Simulation summary

When Rb$_2$Cs$_2$P$_2$O$_7$ (space group C2/m) is calculated with r2SCAN meta-GGA, the m$_e$* at 12° from [101] is 0.42 m0, the electron mass parallel to the b-axis is 0.46 m0 and the m$_e$* at 8° from [10$\bar{1}$] is 0.47 m0.
When LiNd4AuO8 (space group Cmmm, No. 65) is calculated with r2SCAN meta-GGA, the electron effective mass along the a axis is 0.87 m0 and the electron effective mass along c is 0.87 m0.
When C14H18CoN12O8 (space group P-1) is calculated with r2SCAN+rVV10, the m$_e$* at 13° from [01$\bar{1}$] is 9.2 m0 and the m$_e$* at 9° from [011] is 27 m0.
We ran r2SCAN+rVV10 on Ge$_4$Se$_9$ (space group Pca2$_1$) and found that its electron effective mass along the a axis is 0.46 m0, its electron effective mass along c is 1.4 m0 and its electron mass parallel to the b-axis is 1.8 m0.
We ran r2SCAN+rVV10 on C$_{10}$H$_{20}$I$_2$N$_2$O$_2$Si$_2$ (space group P2$_1$/c) and found that its electron mass parallel to the b-axis is 7.2 m0.
When ordered Rb$_{0.4}$Li$_{0.6}$Cl (space group Immm) is calculated with r2SCAN meta-GGA, the electron effective mass along the a axis is 0.49 m0, the electron mass parallel to the b-axis is 0.60 m0 and the electron effective mass along c is 0.91 m0.
We ran r2SCAN+U on CrSnF4 (space group C2/c) and found that its effective mass of electrons at an angle of 16° to the crystallographic a axis is 0.65 m0, its m$_e$* at 16° from the ab-plane normal is 0.74 m0 and its electron mass parallel to the b-axis is 0.88 m0.
When TiVP$_3$O$_{12}$ (space group R3c) is calculated with r2SCAN meta-GGA, the electron eff. mass (ab plane) is 5.5 m0 and the electron effective mass along c is 4.4 m0.
We ran r2SCAN+rVV10 on Zr$_2$At$_3$Br$_3$ (space group P$\bar{6}$2m) and found that its electron eff. mass (ab plane) is 0.97 m0 and its electron effective mass along c is 2.9 m0.
When Zr$_2$Ba$_3$Se$_7$ (space group I4/mmm) is calculated with r2SCAN+rVV10, the electron eff. mass (ab plane) is 0.17 m0.
When Ba2HfP2N6 (space group R-3m) is calculated with r2SCAN meta-GGA, the electron eff. mass (ab plane) is 0.50 m0 and the electron effective mass along c is 1.5 m0.
When FrTa(PO4)2 (space group C2/m) is calculated with r2SCAN meta-GGA, the electron mass parallel to the b-axis is 0.70 m0, the electron effective mass along the a axis is 1.8 m0 and the effective mass of electrons along the ab-plane normal is 21 m0.
We ran r2SCAN+U on Zn2MnNpO6 (space group R-3) and found that its electron eff. mass (ab plane) is 3.6 m0 and its electron effective mass along c is 2.6 m0.
When Rb2KHTe (space group P4/mmm, No. 123) is calculated with r2SCAN+rVV10, the electron eff. mass (ab plane) is 0.45 m0 and the electron effective mass along c is 0.48 m0.
When C$_{12}$H$_{32}$Cl$_2$CuN$_4$O$_8$ (space group P$\bar{1}$) is calculated with r2SCAN+rVV10, the m$_e$* at 15° from the ab-plane normal is 23 m0.
When rhombohedral BiBaO$_3$ is calculated with r2SCAN meta-GGA, the electron eff. mass (ab plane) is 0.23 m0 and the electron effective mass along c is 0.33 m0.
We ran r2SCAN+rVV10 on NpKS$_2$ (space group R$\bar{3}$m) and found that its electron eff. mass (ab plane) is 0.37 m0 and its electron effective mass along c is 0.72 m0.
When SrHBr (space group P4/nmm) is calculated with r2SCAN meta-GGA, the electron eff. mass (ab plane) is 0.45 m0 and the electron effective mass along c is 0.88 m0.
When Ga$_9$K$_2$Fr (space group I$\bar{4}$m2) is calculated with r2SCAN meta-GGA, the electron eff. mass (ab plane) is 0.50 m0 and the electron effective mass along c is 0.35 m0.
We ran r2SCAN meta-GGA on SrAg2O4 (space group I41/a) and found that its electron eff. mass (ab plane) is 2.2 m0 and its electron effective mass along c is 6.6 m0.
We ran r2SCAN meta-GGA on Th$_2$O$_8$As$_2$ (space group Cm) and found that its electron effective mass along the a axis is 2.4 m0, its electron mass parallel to the b-axis is 3.4 m0 and its effective mass of electrons along the ab-plane normal is 3.8 m0.
We ran r2SCAN+rVV10 on Rb$_2$OHBr (space group P2$_1$/m) and found that its electron mass in a direction 9° away from the perpendicular to the b–c plane is 0.39 m0 and its effective electron mass m*$_e$ (⊥ to that direction) is 0.41 m0.
We ran r2SCAN+rVV10 on Ga$_2$HgSe$_2$ (space group R$\bar{3}$m) and found that its electron eff. mass (ab plane) is 0.28 m0 and its electron effective mass along c is 0.31 m0.
We ran r2SCAN+rVV10 on Np$_3$URb$_3$S$_8$ (space group R$\bar{3}$m) and found that its electron eff. mass (ab plane) is 6.0 m0.
When SmKSeS (space group R3m) is calculated with r2SCAN+rVV10, the electron eff. mass (ab plane) is 0.48 m0 and the electron effective mass along c is 0.73 m0.
When NaTiVO5 (space group C2/c) is calculated with r2SCAN meta-GGA, the m$_e$* at 15° from [101] is 0.73 m0, the electron mass parallel to the b-axis is 1.3 m0 and the m$_e$* at 12° from [10$\bar{1}$] is 1.7 m0.
When MnCa$_2$O$_3$ (space group I4/mmm) is calculated with r2SCAN+U, the electron eff. mass (ab plane) is 0.41 m0 and the electron effective mass along c is 0.44 m0.
When ordered ZnTe$_{0.5}$Se$_{0.5}$ (space group Cm) is calculated with r2SCAN+rVV10, the m$_e$* at 33° from the ab-plane normal is 0.13 m0, the electron mass parallel to the b-axis is 0.13 m0 and the effective mass of electrons at an angle of 33° to the crystallographic a axis is 0.13 m0.
When LaTlTeSe (space group R3m) is calculated with r2SCAN+rVV10, the electron eff. mass (ab plane) is 0.96 m0 and the electron effective mass along c is 1.6 m0.
When Y(CO3)F (space group P-62m) is calculated with r2SCAN meta-GGA, the electron eff. mass (ab plane) is 3.2 m0 and the electron effective mass along c is 1.3 m0.
When CsNaCuAs (space group P21/m) is calculated with r2SCAN+rVV10, the electron mass parallel to the b-axis is 0.12 m0, the m$_e$* at 16° from [101] is 0.63 m0 and the m$_e$* at 16° from [10$\bar{1}$] is 0.86 m0.
We ran r2SCAN meta-GGA on BaBe2Si2O7 (space group Pnma) and found that its electron mass parallel to the b-axis is 0.43 m0, its electron effective mass along the a axis is 0.46 m0 and its electron effective mass along c is 0.50 m0.